First-principles data

VFrTe$_2$ (space group C2/c, no. 15)
functional: r²SCAN+rVV10
E$_f$: -0.79 eV/atom

In$_6$SrBa$_5$ (space group Immm, no. 71)
functional: r2SCAN
E$_f$: -0.54 eV/atom